DFT results

When Hg substituting for Ag in NaAgC2N2 (space group R-3m) (1 in 4) is calculated with PBE0-1/3, the computed gap between the highest occupied and lowest unoccupied levels is 0.000 eV.